MACE-MPA-0 (machine-learned potential) gives As substituting for Ge (next to 4 Ge) in Ge3Si (Pmm2) (1 in 24) a substitutional energy of 0.01 eV.
DFT (PBEsol) gives the Te(S) defect in Cu2ZnSnS4 (copper zinc tin sulfide) (I-4) (1 in every 16 substituted) a substitutional energy of 1.01 eV.
r2SCAN+D3(BJ) predicts that the Hf(Zr) defect in Zr2Ti3Ir (R-3m) (1 in every 8 substituted) has a substitutional energy of 0.07 eV.
DFT (PBEsol) predicts that the Cu(Ag) defect (site 2 of 2) in 4H-elemental silver (1 in every 36 substituted) has a substitutional energy of 0.37 eV.
TM predicts that the Se(P) defect (site 2 of 2) in Ga4NP2As (Cm) (1 in every 8 substituted) (remark: doubtful: it includes the strain energy of another functional's geometry) has a substitutional energy of 0.08 eV.
PET-MAD-S 1.6 (machine-learned potential) predicts that Bi substituting for Si (site 2 of 2) in Co6Hf2ZrSi6 (Fmmm) (1 in 18) has a substitutional energy of 4.11 eV.
DFT (PBEsol) gives the F(O) defect (site 1 of 3) in RuO2 (ruthenium(IV) oxide) (C2/m) (1 in every 24 substituted) a substitutional energy of -0.11 eV.
HSE06 hybrid DFT gives the Se(Te) defect (5-fold site) in a sheet of InSbTe2 (1 in every 16 substituted) (remark: doubtful: it includes the strain energy of another functional's geometry) a substitutional energy of -0.26 eV.
HSE06 hybrid DFT gives the Ni(Pd) defect (next to 4 Au, 7 Pd and 1 W) in WPd4Au (Pmmm) (1 in every 24 substituted) a substitutional energy of 0.69 eV.
DFT-LDA gives the C(N) defect in InGa3N2As2 (Cmm2) (1 in every 8 substituted) (remark: doubtful: it includes the strain energy of another functional's geometry) a substitutional energy of 1.94 eV.
r2SCAN meta-GGA predicts that the Ge(Si) defect (10-fold site) in Co2AuSi4 (R-3m) (1 in every 16 substituted) has a substitutional energy of 0.81 eV.
optPBE-vdW gives the Sb(Sn) defect (site 2 of 2) in Sn2PtS3Se3 (P3m1) (1 in every 8 substituted) a substitutional energy of 0.79 eV.
DFT (PBEsol) predicts that In substituting for Zn (site 2 of 2) in Hf2Zn3Ga (Fmmm) (1 in 18) has a substitutional energy of 0.49 eV.
DFT (PBEsol) predicts that the Cl(Br) defect (site 2 of 2) in Rb2TaF2Br4 (C2/m) (1 in every 16 substituted) has a substitutional energy of -0.36 eV.
HSE06 hybrid DFT gives the In(Cd) defect (site 4 of 7) in Cd7SSe2Te4 (Cm) (1 in every 14 substituted) (remark: doubtful: it includes the strain energy of another functional's geometry) a substitutional energy of 0.98 eV.
r2SCAN+rVV10 predicts that the Fe(Ga) defect (site 5 of 5) in ScGa5Al2N8 (Cm) (1 in every 10 substituted) has a substitutional energy of 1.66 eV.